Computed values

bare a-InGaZnO₄, band of the symmetric C-H stretch of CH3 bonded to Al (the lower in wavenumber of 2 such; one mode per cell) at the reacting site before the step AlMe2* → AlMe* + Me* (earlier: AlMe3 monomer dissociates at its bond to Me), simulation cell of 1.2 nm²
functional: rev-vdW-DF2
remark: not checked against measurements; one small patch, and a learned potential made the glass
infrared band strength per cell for out-of-plane polarisation: 3.7 km/mol

formation of PtHI(PF₃)₃ from Pt(PF₃)₃ and HI by gas-phase oxidative addition
functional: r2SCAN-D4//ωB97X-D3(BJ)
remark: the same calculation in ωB97M-V missed its lab check on activation energies; a lower saddle may exist; part of the path wasn't followed, so the barrier may be higher
activation enthalpy ΔH‡ at 298 K relative to separated reactants (singlet pathway): -20.0 kJ mol⁻¹

T-phase (P42/nmc) Hf₀.₅Zr₀.₅O₂ (100) film with 8 layers of metal ions and vacuum on both sides, indices based on a 3.6 × 3.6 × 5.2 Å unit cell, layered Hf/Zr ordering, 1 adsorbed H₂O per face, 37 Å² surface cell
functional: one-shot HSE06 on r2SCAN+rVV10 orbitals and geometries
remark: not checked against measurements; the bare film is only metastable; it may have no barrier to the lower form; sensitive to the arrangement of H; only metastable
ΔIP vs. bare film (bulk VBM reference, mean of both surfaces): -0.44 eV

GaF₃(01-12) at its fivefold site, reaction Ga(CO)2* + 3 F* → Ga vacancy + GaF3(CO)2(g) at a top Ga atom (originally bonded to 5 F), cell area 2.01 nm²
functional: ωB97M-V//r2SCAN+rVV10
remark: not checked against measurements; a state may be metastable
E_des(etch product): 2.93 eV

clean CoSi₂(111) surface with Si–Co–Si trilayer termination, Cl atom (bonded to Si and Co of the surface; one of 2 alike) of intact adsorbed SnCl4, adsorption density 0.91 nm⁻²
functional: PBEsol ΔSCF on r2SCAN+rVV10 geometries
remark: its lab check passed, but had no case like this; partly dissociated, with a bond stretched by over 18%; at best metastable, as a reacted form is lower
Cl 2p3/2 core-level binding energy relative to E_F (calibrated against one experimental peak): 198.90 eV

amorphous In-Ga-Zn oxide (In:Ga:Zn = 5:1:6), O atom (bonded to 1 In and 3 Zn; 2.73 Å from the defect) at interstitial H (charge -1; as H on metal; nearest metals Zn at 1.7 Å, In at 1.9 Å, Zn at 2.2 Å, Zn at 3.3 Å and Zn at 3.3 Å)
functional: LAK on r2SCAN geometries
remark: such values missed their lab check; a learned potential made the glass; usually not the lowest form at this charge
¹⁷O NMR quadrupolar coupling parameter C_Q: -2.05 MHz

diamond cubic Si [Fd-3m], Au on Si's site next to interstitial Cr, charge -1, spin 2, about Cs symmetry, nucleus: Si with 4 Si at 2.32 to 2.44 Å and 1 Cr at 2.49 Å, 2.49 Å from the atom with the most spin, mean of 2 alike
functional: r2SCAN on HSE06 geometries
remark: sensitive to the k-mesh
net unpaired spin inside the atomic Voronoi polyhedron: 0.110 electrons

amorphous InGaZnO_x (In/Ga/Zn molar ratio 1/4/1), O atom (bonded to 2 Ga and 1 Zn at 1.90 to 2.07 Å), pristine, quenched model 7
functional: LAK on r2SCAN geometries
remark: such values missed their lab check; a learned potential made the glass
¹⁷O NMR quadrupolar coupling parameter C_Q: 3.64 MHz

zinc-blende GaSb [F-43m], antimony-on-gallium antisite, charge-state-specific ground-state geometry
functional: HSE06
remark: not checked against measurements
change in defect formation energy at -1.5% volumetric strain under hydrostatic deformation, charge state 0: 122 meV
ΔE_form (-2% biaxial strain, (001) plane, q = 0): 164 meV
strain-induced shift in formation energy for charge state q = 0, uniaxial stress along [110], ε = -1%: 35 meV
strain-induced shift in formation energy for charge state q = 0, uniaxial stress along [110], ε = +1%: -57 meV

h-BN, boron-on-nitrogen antisite adjacent to magnesium at the boron position, lattice parameters fixed at measured values, defect charge +2, total spin 1/2, approximate point group Cs
functional: HSE06
spin population summed over all B atoms: 0.74 electrons
spin population summed over all Mg atoms: 0.07 electrons
spin population summed over all N atoms: 0.20 electrons

N(CH₃)₂ adsorbed on Si-terminated NbSi₂(10-12) precovered with 5.9 C per nm², A = 1.53 nm²
functional: RPBE//rev-vdW-DF2
remark: the same calculation in rev-vdW-DF2 missed its lab check on clean surfaces; the surface itself rearranges; the layer rearranges into a lower form than its reference; the search may have missed a lower arrangement of the layer; the layer is metastable
ΔE_form with CH₄, NH₃ and H₂ gases as the energy reference: 2.18 eV
change in adsorption energy relative to the clean surface (positive = weaker binding): 0.43 eV

the gas-phase insertion AlH(CH3)2 + GeH2 → Al(GeH3)(CH3)2
functional: r2SCAN-D4//ωB97X-D3(BJ)
molar reaction enthalpy Δ_rH at T = 298 K: -205.5 kJ mol⁻¹

short-circuited W(110)/ZrO₂(001)/W(110) capacitor with a polar Pca2_1 film, 8 cation planes thick, bcc W strained to fit the film, abrupt single-domain model, polarization counted from cubic fluorite, with 1 O removed for each outermost cation at its top interface, polarized toward the top interface
functional: RPBE on r2SCAN+rVV10 geometries
remark: not checked against measurements
internal electric field along the film normal (positive along the polarization): -4.5 MV/cm

alpha-AlF₃ [R-3c], carbon at the aluminum position, using elemental reference phases for the atomic chemical potentials
functional: HSE06
remark: not checked against measurements
ΔE_f(q = -4) with the Fermi energy at the VBM: 48.03 eV

B1 MgO, boron at the magnesium position adjacent to scandium at the magnesium position, charge-state-specific ground-state geometry
functional: DD-r2SCAN
remark: not checked against measurements
minimum eigenvalue of the elastic dipole tensor P(q = +2), electron chemical potential at the VBM (positive for a defect that expands the host): 6.7 eV
second-largest principal value of the elastic dipole tensor P_ij at q = +2 with the Fermi level at the valence band edge (positive sign for expansion): 6.8 eV
maximum principal elastic dipole, charge +2, E_F − E_VBM = 0 (positive for expansion): 12.9 eV

Ga-Zn-O in the amorphous phase (Ga:Zn at. ratio 1:1), O atom (neighbours Ga at 1.91 Å (which has 4 O), Zn at 1.96 Å (3 O), Zn at 2.07 Å (4 O), Zn at 2.14 Å (4 O); 3.06 Å from the defect) at an O vacancy with one H 2.2 Å away (charge -1; as H on metal; the missing O was bonded to 1 Ga and 3 Zn; the metals nearest to the vacant site are Ga at 1.5 Å, Zn at 1.7 Å, Zn at 1.8 Å, Zn at 2.0 Å and Ga at 3.3 Å)
functional: LAK on r2SCAN geometries
remark: such values missed their lab check; a learned potential made the glass; metals trap two of the electrons
¹⁷O NMR quadrupolar coupling parameter C_Q: 1.63 MHz
electric field gradient asymmetry parameter: 0.35